{"compound": "SiOCH model surface of methylated a-SiO₂ (2.8 Si-CH₃/nm², 1.4 OH/nm²)", "system": "HfCl4 adsorbed on a full inhibitor layer of bis(dimethylamino)dimethylsilane (bound by SiMe2(NMe2)2 + H* → SiC4H12N* + C2H7N; 0.7 per nm²), 1.45 nm² cell, gas at 10 Pa", "method": "transition-state theory on HSE06-D3(BJ)//r2SCAN+rVV10", "remark": "not checked against measurements; one patch of a glass that a learned potential made; the slab may have a lower form; with estimated vibrations", "log10 of the equilibrium site occupancy (fraction of sites) by the intact molecule at 250 °C, neglecting reactions": -6.9}